DFT results

free pair of neutral silicon and tin atoms, in the lowest electronic state located
functional: scalar-relativistic r2SCAN
remark: the basis may hold a barely bound electron too tightly
energy of the second-lowest electron configuration found relative to the lowest at r = 0.45 Å: 0.01 eV

free pair of neutral scandium and manganese atoms, in the lowest electronic state located
functional: scalar-relativistic r2SCAN
energy of the second-lowest electron configuration found relative to the lowest at r = 0.2 Å: 0.08 eV
energy of the second-lowest electron configuration found relative to the lowest at r = 0.25 Å: 0.42 eV
energy of the second-lowest electron configuration found relative to the lowest at r = 0.4 Å: 0.79 eV
energy of the second-lowest electron configuration found relative to the lowest at r = 0.45 Å: 0.32 eV
energy of the second-lowest electron configuration found relative to the lowest at r = 0.5 Å: 0.06 eV
energy of the second-lowest electron configuration found relative to the lowest at r = 0.7 Å: 0.90 eV

free pair of neutral molybdenum and lead atoms, in the lowest electronic state located
functional: scalar-relativistic r2SCAN
energy of the second-lowest electron configuration found relative to the lowest at r = 0.4 Å: 0.86 eV
energy of the second-lowest electron configuration found relative to the lowest at r = 0.5 Å: 0.15 eV
energy of the second-lowest electron configuration found relative to the lowest at r = 1.3 Å: 0.43 eV
energy of the second-lowest electron configuration found relative to the lowest at r = 1.4 Å: 0.40 eV
energy of the second-lowest electron configuration found relative to the lowest at r = 1.5 Å: 0.55 eV
energy of the second-lowest electron configuration found relative to the lowest at r = 1.6 Å: 0.45 eV

free pair of neutral magnesium and scandium atoms, in the lowest electronic state located
functional: scalar-relativistic r2SCAN
energy of the second-lowest electron configuration found relative to the lowest at r = 2.2 Å: 0.52 eV
energy of the second-lowest electron configuration found relative to the lowest at r = 2.4 Å: 0.35 eV
energy of the second-lowest electron configuration found relative to the lowest at r = 2.6 Å: 0.21 eV
energy of the second-lowest electron configuration found relative to the lowest at r = 2.8 Å: 0.12 eV

free pair of neutral copper and antimony atoms, in the lowest electronic state located
functional: scalar-relativistic r2SCAN
energy of the second-lowest electron configuration found relative to the lowest at r = 0.3 Å: 0.95 eV
energy of the second-lowest electron configuration found relative to the lowest at r = 0.35 Å: 0.89 eV
energy of the second-lowest electron configuration found relative to the lowest at r = 0.4 Å: 0.08 eV
energy of the second-lowest electron configuration found relative to the lowest at r = 1 Å: 0.27 eV
energy of the second-lowest electron configuration found relative to the lowest at r = 1.1 Å: 0.34 eV
energy of the second-lowest electron configuration found relative to the lowest at r = 1.2 Å: 0.41 eV

free pair of neutral silver and gold atoms, in the lowest electronic state located
functional: scalar-relativistic r2SCAN
energy of the second-lowest electron configuration found relative to the lowest at r = 0.4 Å: 0.05 eV
energy of the second-lowest electron configuration found relative to the lowest at r = 0.45 Å: 0.14 eV
energy of the second-lowest electron configuration found relative to the lowest at r = 0.5 Å: 0.12 eV
energy of the second-lowest electron configuration found relative to the lowest at r = 1 Å: 0.04 eV
energy of the second-lowest electron configuration found relative to the lowest at r = 1.1 Å: 0.04 eV
energy of the second-lowest electron configuration found relative to the lowest at r = 1.2 Å: 0.18 eV

free pair of neutral sulfur and argon atoms, in the lowest electronic state located
functional: scalar-relativistic r2SCAN
energy of the second-lowest electron configuration found relative to the lowest at r = 2.4 Å: 0.71 eV
energy of the second-lowest electron configuration found relative to the lowest at r = 2.6 Å: 0.64 eV
energy of the second-lowest electron configuration found relative to the lowest at r = 2.8 Å: 0.37 eV
energy of the second-lowest electron configuration found relative to the lowest at r = 3 Å: 0.21 eV
energy of the second-lowest electron configuration found relative to the lowest at r = 3.25 Å: 0.10 eV

free pair of neutral helium and krypton atoms, in the lowest electronic state located
functional: scalar-relativistic r2SCAN
energy of the second-lowest electron configuration found relative to the lowest at r = 0.07 Å: 0.72 eV
energy of the second-lowest electron configuration found relative to the lowest at r = 0.1 Å: 0.31 eV
energy of the second-lowest electron configuration found relative to the lowest at r = 0.125 Å: 0.16 eV
energy of the second-lowest electron configuration found relative to the lowest at r = 0.15 Å: 0.23 eV
energy of the second-lowest electron configuration found relative to the lowest at r = 0.2 Å: 0.41 eV
energy of the second-lowest electron configuration found relative to the lowest at r = 0.25 Å: 0.53 eV

an isolated pair of neutral Cu and Ir atoms, lowest electronic state found
functional: scalar-relativistic r2SCAN
energy of the second-lowest electron configuration found relative to the lowest at r = 2 Å: 0.13 eV
energy of the second-lowest electron configuration found relative to the lowest at r = 2.2 Å: 0.09 eV

free pair of neutral scandium and yttrium atoms, in the lowest electronic state located
functional: scalar-relativistic r2SCAN
energy of the second-lowest electron configuration found relative to the lowest at r = 2 Å: 0.07 eV
energy of the second-lowest electron configuration found relative to the lowest at r = 2.2 Å: 0.05 eV
energy of the second-lowest electron configuration found relative to the lowest at r = 2.4 Å: 0.02 eV

an isolated pair of neutral Ru and Cs atoms, lowest electronic state found
functional: scalar-relativistic r2SCAN
energy of the second-lowest electron configuration found relative to the lowest at r = 0.35 Å: 0.96 eV
energy of the second-lowest electron configuration found relative to the lowest at r = 0.4 Å: 0.59 eV
energy of the second-lowest electron configuration found relative to the lowest at r = 0.6 Å: 0.22 eV
energy of the second-lowest electron configuration found relative to the lowest at r = 0.7 Å: 0.67 eV
energy of the second-lowest electron configuration found relative to the lowest at r = 0.8 Å: 0.05 eV
energy of the second-lowest electron configuration found relative to the lowest at r = 1.3 Å: 0.85 eV

free pair of neutral chromium and barium atoms, in the lowest electronic state located
functional: scalar-relativistic r2SCAN
energy of the second-lowest electron configuration found relative to the lowest at r = 2.6 Å: 0.14 eV
energy of the second-lowest electron configuration found relative to the lowest at r = 2.8 Å: 0.10 eV

free pair of neutral boron and fluorine atoms, in the lowest electronic state located
functional: scalar-relativistic r2SCAN
energy of the second-lowest electron configuration found relative to the lowest at r = 0.3 Å: 0.36 eV
energy of the second-lowest electron configuration found relative to the lowest at r = 0.35 Å: 0.44 eV
energy of the second-lowest electron configuration found relative to the lowest at r = 0.4 Å: 0.91 eV

free pair of neutral cobalt and thallium atoms, in the lowest electronic state located
functional: scalar-relativistic r2SCAN
energy of the second-lowest electron configuration found relative to the lowest at r = 0.35 Å: 0.09 eV
energy of the second-lowest electron configuration found relative to the lowest at r = 0.4 Å: 0.33 eV
energy of the second-lowest electron configuration found relative to the lowest at r = 0.45 Å: 0.51 eV
energy of the second-lowest electron configuration found relative to the lowest at r = 0.8 Å: 0.21 eV
energy of the second-lowest electron configuration found relative to the lowest at r = 0.9 Å: 0.46 eV
energy of the second-lowest electron configuration found relative to the lowest at r = 1 Å: 0.36 eV

free pair of neutral helium and nickel atoms, in the lowest electronic state located
functional: scalar-relativistic r2SCAN
energy of the second-lowest electron configuration found relative to the lowest at r = 1.1 Å: 0.88 eV
energy of the second-lowest electron configuration found relative to the lowest at r = 1.2 Å: 0.47 eV
energy of the second-lowest electron configuration found relative to the lowest at r = 1.3 Å: 0.20 eV
energy of the second-lowest electron configuration found relative to the lowest at r = 1.4 Å: 0.03 eV
energy of the second-lowest electron configuration found relative to the lowest at r = 1.5 Å: 0.08 eV
energy of the second-lowest electron configuration found relative to the lowest at r = 1.6 Å: 0.15 eV

an isolated pair of neutral N and Os atoms, lowest electronic state found
functional: scalar-relativistic r2SCAN
energy of the second-lowest electron configuration found relative to the lowest at r = 0.2 Å: 0.39 eV
energy of the second-lowest electron configuration found relative to the lowest at r = 0.25 Å: 0.37 eV
energy of the second-lowest electron configuration found relative to the lowest at r = 0.3 Å: 0.78 eV
energy of the second-lowest electron configuration found relative to the lowest at r = 0.45 Å: 1 eV
energy of the second-lowest electron configuration found relative to the lowest at r = 0.5 Å: 0.79 eV
energy of the second-lowest electron configuration found relative to the lowest at r = 0.6 Å: 0.81 eV

free pair of neutral potassium and strontium atoms, in the lowest electronic state located
functional: scalar-relativistic r2SCAN
energy of the second-lowest electron configuration found relative to the lowest at r = 0.9 Å: 0.02 eV
energy of the second-lowest electron configuration found relative to the lowest at r = 1 Å: 0.36 eV
energy of the second-lowest electron configuration found relative to the lowest at r = 1.1 Å: 0.02 eV
energy of the second-lowest electron configuration found relative to the lowest at r = 1.2 Å: 0.11 eV
energy of the second-lowest electron configuration found relative to the lowest at r = 1.3 Å: 0.44 eV
energy of the second-lowest electron configuration found relative to the lowest at r = 1.4 Å: 0.22 eV

free pair of neutral yttrium and tantalum atoms, in the lowest electronic state located
functional: scalar-relativistic r2SCAN
energy of the second-lowest electron configuration found relative to the lowest at r = 1.5 Å: 0.54 eV
energy of the second-lowest electron configuration found relative to the lowest at r = 1.6 Å: 0.52 eV
energy of the second-lowest electron configuration found relative to the lowest at r = 1.8 Å: 0.24 eV
energy of the second-lowest electron configuration found relative to the lowest at r = 2 Å: 0.07 eV
energy of the second-lowest electron configuration found relative to the lowest at r = 2.2 Å: 0.40 eV

free pair of neutral gallium and molybdenum atoms, in the lowest electronic state located
functional: scalar-relativistic r2SCAN
energy of the second-lowest electron configuration found relative to the lowest at r = 2.4 Å: 0.07 eV

homonuclear pair of neutral cesium atoms in isolation, in the lowest electronic state located
functional: scalar-relativistic r2SCAN
energy of the second-lowest electron configuration found relative to the lowest at r = 1.8 Å: 0.21 eV
energy of the second-lowest electron configuration found relative to the lowest at r = 2.6 Å: 0.80 eV
energy of the second-lowest electron configuration found relative to the lowest at r = 2.8 Å: 0.61 eV
energy of the second-lowest electron configuration found relative to the lowest at r = 3 Å: 0.50 eV
energy of the second-lowest electron configuration found relative to the lowest at r = 3.25 Å: 0.45 eV
energy of the second-lowest electron configuration found relative to the lowest at r = 3.5 Å: 0.46 eV

free pair of neutral cobalt and tin atoms, in the lowest electronic state located
functional: scalar-relativistic r2SCAN
energy of the second-lowest electron configuration found relative to the lowest at r = 0.45 Å: 0.74 eV
energy of the second-lowest electron configuration found relative to the lowest at r = 0.5 Å: 0.20 eV
energy of the second-lowest electron configuration found relative to the lowest at r = 0.6 Å: 0.44 eV
energy of the second-lowest electron configuration found relative to the lowest at r = 0.7 Å: 0.26 eV
energy of the second-lowest electron configuration found relative to the lowest at r = 0.9 Å: 0.25 eV
energy of the second-lowest electron configuration found relative to the lowest at r = 1 Å: 0.67 eV

free pair of neutral nitrogen and barium atoms, in the lowest electronic state located
functional: scalar-relativistic r2SCAN
energy of the second-lowest electron configuration found relative to the lowest at r = 0.4 Å: 0.25 eV
energy of the second-lowest electron configuration found relative to the lowest at r = 0.45 Å: 0.38 eV
energy of the second-lowest electron configuration found relative to the lowest at r = 0.5 Å: 0.74 eV

free pair of neutral oxygen and molybdenum atoms, in the lowest electronic state located
functional: scalar-relativistic r2SCAN
energy of the second-lowest electron configuration found relative to the lowest at r = 1.3 Å: 0.02 eV
energy of the second-lowest electron configuration found relative to the lowest at r = 1.4 Å: 0.04 eV
energy of the second-lowest electron configuration found relative to the lowest at r = 1.5 Å: 0.07 eV

free pair of neutral chromium and tungsten atoms, in the lowest electronic state located
functional: scalar-relativistic r2SCAN
energy of the second-lowest electron configuration found relative to the lowest at r = 0.3 Å: 0.38 eV
energy of the second-lowest electron configuration found relative to the lowest at r = 0.35 Å: 0.64 eV
energy of the second-lowest electron configuration found relative to the lowest at r = 0.4 Å: 0.38 eV
energy of the second-lowest electron configuration found relative to the lowest at r = 0.45 Å: 0.13 eV
energy of the second-lowest electron configuration found relative to the lowest at r = 0.5 Å: 0.03 eV
energy of the second-lowest electron configuration found relative to the lowest at r = 0.6 Å: 0.32 eV